{"formula": "clean (111) surface of copper", "case": "reaction RuCp2 → C10H9Ru* + H* (by C-H scission; RuCp2 = bis(cyclopentadienyl)ruthenium) at a full inhibitor layer of butylphosphonic acid (bound by BuPO3H2 → PC4H10O3* + ½ H2; 5.4 per nm²), less one molecule per cell,, surface cell area 1.48 nm²", "xc": "r2SCAN+rVV10", "remark": "an unconfirmed saddle; the inhibitors move aside, over an unknown barrier; the reference layer relaxed to a lower form", "q_Bader of the reacting Cu atom at the transition state [e]": 0.17, "q_Bader of the reacting C atom at the transition state [e]": -0.30, "q_Bader of the reacting H atom at the transition state [e]": -0.04}